DFT results

## FeCo4Ni8 (No. 12), (1 1 0)-oriented surface, 9.5 Å thick
HSE06 hybrid DFT results
workfunction: 4.21 eV

## Zr2NiCu (No. 11), (0 0 1)-oriented surface, 17.8 Å thick
vdW-DF3-opt1 results
workfunction: 3.35 eV

## Sn2Ge3C (No. 44), (1 0 0)-oriented surface, 9.7 Å thick
DFT (PBEsol) results
workfunction: 4.37 eV

## AlPSiS, neutral antisite sulfur on the phosphorus sublattice in a sheet, 48-site supercell
DFT (PBEsol) results
remark: doubtful
workfunction: 4.36 eV

## TaMo2C, thin (11-20)-oriented layer, approximately 8 Å thick, indexed in the unit cell of the ordered structure
DFT (PBEsol) results
workfunction: 4.01 eV

## V4GaGeC2 (No. 187), (11-20)-oriented surface, 4.4 Å thick
DFT-LDA results
workfunction: 4.27 eV

## ScZrPtPd, (110) film, about 9 Å thick, with Ag for the outermost Pd
HSE06 hybrid DFT results
workfunction: 3.78 eV

## Mn5ZnGa2 (No. 139), (1 0 0)-oriented surface, 9.4 Å thick
HSE12 results
remark: doubtful
workfunction: 4.34 eV

## Ti3Pd7 (No. 12), (1 0 0)-oriented surface, 20.6 Å thick
BEEF-vdW results
workfunction: 3.81 eV

## MnFe3Co, thin (010)-oriented layer, approximately 8 Å thick, indexed in the unit cell of the ordered structure
DFT (PBEsol) results
workfunction: 4.95 eV

## SnTe2 (No. 164), (10-11)-oriented surface, 9.3 Å thick
DFT (PBEsol) results
workfunction: 4.79 eV

## Sc6Au5Ga (No. 65), (0 1 0)-oriented surface, 14.3 Å thick
r²SCAN+SOC results
workfunction: 3.75 eV